[PBEsol] BaSrPt2Al3 [Cm]: E_f = -0.77 eV atom⁻¹
[PBEsol] MoWPt4 [C2/m]: E_f = -0.39 eV atom⁻¹
[MACE-MPA-0 (machine-learned potential)] Ni₂Mo₃Nb₃ [P4mm]: E_f = 0.03 eV atom⁻¹
[SCAN+rVV10] TiIn₂Cl₆ [P3̄m1]: E_f = -1.53 eV atom⁻¹
[RPA@PBEsol] Al₄Co₂Mn [R3̄m] (remark: doubtful: it includes the strain energy of another functional's geometry): E_f = -0.38 eV atom⁻¹
[PET-OMat-S (machine-learned potential)] Al₂Cu₄Y₃ [C2/m]: E_f = -0.36 eV atom⁻¹
[r2SCAN] RbTmO2 [R-3m]: E_f = -2.88 eV atom⁻¹
[HSE06] Cs2Na2HfS4 [C222]: E_f = -1.46 eV atom⁻¹
[r2SCAN] Bi₂W [I4/mcm]: E_f = 0.71 eV atom⁻¹
[rSCAN] Sn₂As₂Te₅ [P3̄m1] (remark: doubtful: it includes the strain energy of another functional's geometry): E_f = -0.08 eV atom⁻¹
[r2SCAN+D3(BJ)] BSeS [P1̄]: E_f = -0.29 eV atom⁻¹
[PBEsol] Ag2HgGeO4 [Ama2]: E_f = -0.67 eV atom⁻¹
[SCAN+rVV10] PdSnSe4 [C2/m], started as C2/m: E_f = -0.35 eV atom⁻¹
[r2SCAN] Pb₄HgSSe₄ [R3m]: E_f = -0.41 eV atom⁻¹
[rMS-RPBEl] Ir₅WV₄ [P4/mmm] (remark: doubtful: it includes the strain energy of another functional's geometry): E_f = -0.50 eV atom⁻¹
[r2SCAN+D3(BJ)] AlPO₂Se₂ [P1]: E_f = -1.49 eV atom⁻¹
[PBEsol] TiZr₄Se₅ [C2/m]: E_f = -1.16 eV atom⁻¹
[MACE-MPA-0 (machine-learned potential)] HfSrS₃ [Cmcm]: E_f = -1.78 eV atom⁻¹
[mBEEF] WZnO₄ [P1] (remark: doubtful: it includes the strain energy of another functional's geometry): E_f = -1.99 eV atom⁻¹ [measured: WZnO4 (P2/c): formation enthalpy = -293 kcal/mol (298 K)]
[LDA] Zn₄CuIr₃ [Cmcm] (remark: doubtful: it includes the strain energy of another functional's geometry): E_f = -0.21 eV atom⁻¹
[MACE-MPA-0 (machine-learned potential)] PdLaAs [I4₁md]: E_f = -1.23 eV atom⁻¹
[r2SCAN+D3(BJ)] C₁₆H₈Se₃ [P2₁2₁2₁]: E_f = 0.10 eV atom⁻¹
[rev-vdW-DF2] Ga4Al4TeSe7 [P3m1]: E_f = -0.61 eV atom⁻¹
[HSE06] Nb₂ZrCaO₈ [I4̄m2]: E_f = -3.03 eV atom⁻¹